Simulation summary

first transition state in the aqueous cleavage of the B-O bond of B(OH)2-OSi(OH)3 (a cluster model of borosilicate glass) by HF with H3PO4, 3 further explicit waters, etchant at 1 mol/L, its parts already together, associative path; at this point: B-F forms | ωB97M-V/SMD//B3LYP-D4 | B-O Wiberg bond order (bond to the leaving group): 0.89 | intrinsic atomic orbital charge on the central B: 0.93 e | intrinsic atomic orbital charge on the leaving O: -0.88 e | B-F Wiberg bond order (forming bond): 0.27
an isolated pair of neutral La and Os atoms, lowest electronic state found, classical scattering by the repulsive part of the potential, La striking Os at rest, by laboratory energy | scalar-relativistic r2SCAN (remark: not checked against measurements) | nuclear stopping cross section (at 173 eV): 449 eV Å² | nuclear stopping cross section (at 519 eV): 935 eV Å² | nuclear stopping cross section (at 1730 eV): 1870 eV Å² | nuclear stopping cross section (at 5191 eV): 3170 eV Å²
scandium trialuminide (Pm-3m), vacancy-assisted Ni migration, on the Al sublattice, in a pair with one Al vacancy | RPBE on r2SCAN geometries (remark: not checked against measurements; activation energies built on it missed their lab check) | migration barrier (in all three dimensions): 1.08 eV | top of the highest hop in which the guest moves (above the lowest guest-vacancy pair): 1.08 eV
gas-phase reaction InMe2(OtBu) → InMe2(OH) + Me2C=CH2 | ωB97M(2)//PBE0-D3(BJ) (remark: not checked against measurements) | reaction enthalpy at 298 K: 61.9 kJ/mol
IrO2/AlN/IrO2 stack in short circuit ((0001)-oriented wurtzite film, O-terminated (100) electrodes), 8 cation planes thick, rutile IrO2 strained to fit the film, single domain, planes counted from the interface that the polarization points away from | r2SCAN+rVV10 (remark: not checked against measurements; an electrode reconstructed; an interface reacted) | density of states at the Fermi level in cation plane 7: 0.0020 per eV per cation | density of states at the Fermi level in cation plane 8: 0.0079 per eV per cation
InGaZnO4 in the amorphous state, Zn atom (bonded to 5 O; 3.02 Å from the defect) at an O vacancy holding one H (charge +1; as H on metal; the missing O was bonded to 3 In and 1 Zn; nearest metals Zn at 1.8 Å, In at 2.2 Å, In at 2.3 Å, In at 2.5 Å and Zn at 3.0 Å) | r²SCAN (remark: such values missed their lab check; a learned potential made the glass) | quadrupole coupling C_Q of ⁶⁷Zn: 17.6 MHz | field-gradient asymmetry η: 0.73
amorphous In-Ga-Zn oxide (In:Ga:Zn = 1:2:1), Ga atom (with a share of the trapped electrons; neighbours O at 1.85, 1.92 and 1.97 Å; nearest metal Zn at 2.44 Å; 1.44 Å from the defect) at an O vacancy holding one H (charge -1; as H on metal; the missing O was bonded to 3 Ga; nearest metals Ga at 1.4 Å, Zn at 2.0 Å, Ga at 2.3 Å, Zn at 3.0 Å and Ga at 3.2 Å) | HSE06 on r2SCAN geometries (remark: such values missed their lab check; a learned potential made the glass; metals trap two of the electrons, and in HSE06 such forms are almost never as stable as charge +1) | quadrupole coupling C_Q of ⁷¹Ga: -31.1 MHz | field-gradient asymmetry η: 0.32
gaseous RhFCl, name: chlorofluororhodium | ωB97X-D3(BJ) | harmonic wavenumber (mode 1 of 4 in ascending order): 100 cm-1 | harmonic wavenumber (mode 2 of 4 in ascending order): 102 cm-1 | harmonic wavenumber (mode 3 of 4 in ascending order): 406 cm-1 | harmonic wavenumber (mode 4 of 4 in ascending order): 646 cm-1
an isolated pair of neutral Ne and Sc atoms, lowest electronic state found, the interaction energy over the bare nuclei's repulsion | scalar-relativistic r2SCAN (remark: not checked against measurements) | screening function (0.125 Å apart): 0.434 | screening function (0.15 Å apart): 0.380 | screening function (0.2 Å apart): 0.293 | screening function (0.25 Å apart): 0.229 | screening function (0.3 Å apart): 0.184 | screening function (0.35 Å apart): 0.152
elementary step CH3NH2* + * → CH2NH2* + H* on Mo(321) | r2SCAN+rVV10//rev-vdW-DF2 (remark: not checked against measurements) | reaction energy (each species adsorbed separately): -0.86 eV
Cl_O substitution in the W(110)/amorphous Al2O3/W(110) sandwich containing 6.2 extra O per nm², at interface 1, 1.8 Å away from the last atomic plane of the electrode, bonded to 1×Al and 3×W, 8.8×10¹³ cm⁻² | r²SCAN (remark: one site in one model; the defect moves or rebonds away from this site; includes a wider rearrangement of the stack; not checked against measurements) | formation energy at the electrode's Fermi level (against Cl2 molecules and O2 molecules): 3.56 eV
gas-phase reaction Pt(EtCp)2 → Pt(EtCp) + EtCp | a collision-limit estimate on ωB97M(2)//PBE0-D3(BJ) (remark: not checked against measurements) | log10 of an upper bound on the high-pressure rate constant in s⁻¹ (200 °C): -19.1 | log10 of an upper bound on the high-pressure rate constant in s⁻¹ (300 °C): -12.0 | log10 of an upper bound on the high-pressure rate constant in s⁻¹ (400 °C): -6.9
AlMe2Cl adsorbed on fluorinated hexagonal La2O3(0001), with 15.0 F per nm², molecular adsorbate, areal density 0.83 nm⁻² | RPBE-D3//r2SCAN+rVV10 (remark: not checked against measurements; one of several forms of this termination; counts from the monomer, though the vapour can be largely dimers; the surface is metastable, as it has a lower form) | adsorption energy (negative if bound): -1.30 eV
α-cristobalite SiO2(101) with a single-silanol density of 4.9 nm⁻², band of the Si-O stretch of OH bonded to Si (mixed with the motion of the slab's own bonds; the higher in wavenumber of 2 such; one mode per cell) at the reacting site after the step O-H* + Hf(MeCp)2Me(OMe) → O-Hf(MeCp)2(OMe)* + CH4, 1.6 nm² surface cell | GGA-PBEsol (remark: not checked against measurements; the product may have lower forms; rough, from few k-points) | infrared intensity (per cell, summed over both in-plane directions): 18 km/mol
Mo/N-terminated β-Mo2N(001) with adsorbed MoNI2 | rev-vdW-DF2 (remark: some starts fell apart, so it may be short-lived) | shortest bond from adsorbate Mo to surface Mo: 2.43 Å | shortest bond from adsorbate I to surface Mo: 2.83 Å | shortest bond from adsorbate N to surface Mo: 2.08 Å | longest Mo-I bond length within the adsorbate: 3.09 Å | Mo-N bond length within the adsorbate: 1.82 Å
adsorbate-free W(110) against non-crystalline Si3N4 with 4.3 NH2 and 4.3 NH per square nanometre, initial uptake of HfCl4 after the inhibitor iodoethane (100 Pa; a full layer wherever it stays), precursor partial pressure 10 Pa | transition-state theory on optB88-vdW//r2SCAN+rVV10 (no better than guessing on published processes) (remark: r2SCAN+rVV10 missed its lab check on sticking probabilities; first steps on ideal surfaces, not a film's selectivity; one patch of a glass that a learned potential made; the limits are for a further step that takes 1 s or no time; the slab has a lower form; this approach missed its lab check on selectivity; uptake on Si3N4 may be too high; uptake on W(110) is rough) | lower limit of log10 of the uptake rate on W(110) over that on Si3N4 (150 °C): -14.9 | lower limit of log10 of the uptake rate on W(110) over that on Si3N4 (250 °C): -15.5 | lower limit of log10 of the uptake rate on W(110) over that on Si3N4 (350 °C): -15.8 | upper limit of log10 of the uptake rate on W(110) over that on Si3N4 (150 °C): -2.0 | upper limit of log10 of the uptake rate on W(110) over that on Si3N4 (250 °C): -2.5 | upper limit of log10 of the uptake rate on W(110) over that on Si3N4 (350 °C): -2.7
amorphous indium gallium zinc oxide with an atomic ratio of In:Ga:Zn = 5:1:6, O atom (bonded to 1 In and 3 Zn; 3.76 Å from the defect) at interstitial H (charge -1; as a hydroxyl; nearest metals Zn at 2.3 Å, In at 2.6 Å, In at 2.8 Å, Zn at 2.9 Å and In at 2.9 Å) | HSE06 on r2SCAN geometries (remark: such values missed their lab check; a learned potential made the glass; it may ionize in a larger cell; metals trap two of the electrons, and in HSE06 such forms are almost never as stable as charge +1) | quadrupole coupling C_Q of ¹⁷O: 1.71 MHz
an O vacancy with added S near the interface of amorphous Al2O3 on amorphous InGaZnO4, 6.4 Å into the amorphous InGaZnO4 from interface 1 | HSE (remark: one site in one model; its depth differs with its charge; not checked against measurements) | binding energy (positive if bound) relative to a free S atom (charge +1 before and after): 1.95 eV
gaseous SnCl3, name: tin trichloride | B2GP-PLYP-D3(BJ)//ωB97X-D3(BJ) (remark: not checked against measurements) | vertical ionization energy: 9.60 eV | adiabatic ionization energy: 8.68 eV | vertical electron affinity: 3.35 eV | adiabatic electron affinity: 4.13 eV | anion vertical detachment energy: 4.59 eV
α-aluminium oxide (R-3c), (C_O–H_i) defect complex, charge +1, atom: Al with 5 O at 1.83 to 2.01 Å, 1 H at 1.89 Å and 1 C at 2.10 Å, 1.9 Å from the defect | r2SCAN ΔSCF (remark: such values missed their lab check, which had only other elements) | core-level Al 2p binding-energy shift (relative to the perfect crystal): 0.12 eV | initial-state part of the Al 2p shift (relative to the perfect crystal): 0.32 eV | final-state (screening) part of the Al 2p shift (relative to the perfect crystal): -0.20 eV
Ga2O3 in the amorphous state, O atom (bonded to 3 Ga; 2.91 Å from the defect) at interstitial H (charge -1; as a hydroxyl; nearest metals Ga at 2.4 Å, Ga at 2.5 Å, Ga at 2.5 Å, Ga at 2.6 Å and Ga at 2.9 Å) | HSE06 on r2SCAN geometries (remark: such values missed their lab check; a learned potential made the glass; metals trap two of the electrons, and in HSE06 such forms are almost never as stable as charge +1) | quadrupole coupling C_Q of ¹⁷O: 6.66 MHz
monoclinic hafnium dioxide, (N_i–N_i) defect complex, charge 0, atom: Hf with 7 O at 2.09 to 2.26 Å and 2 N at 2.26 to 2.72 Å, 2.3 Å from the defect | HSE06 ΔSCF on r2SCAN geometries (remark: such values missed their lab check, which had only other elements; the frozen core may make Hf's shifts 10 to 20% too large) | core-level Hf 4f binding-energy shift (relative to the perfect crystal): 0.34 eV
gaseous MoCpF⁺, quartet, cation of: (cyclopentadienyl)fluoromolybdenum | r2SCAN-D4//ωB97X-D3(BJ) (remark: the doublet is spin-contaminated, so the true gap may differ much) | electronic energy of the doublet relative to the quartet: 0.37 eV
otherwise clean Si(001)-2×1, calculated in a cell of four dimers, reaction Cl* + H* → HCl(g) (recombinative desorption) at the two atoms of one dimer (Si-Cl and Si-H), 1.18 nm² supercell | RPBE//r2SCAN+rVV10 (remark: not checked against measurements) | reaction energy (to the separated products): 2.32 eV